When monoclinic Rb3LiAg2Bi2 in Pm is calculated with GGA-PBEsol, the mean distance d_avg of the 14 nearest atoms from the Li site is 3.856 Å.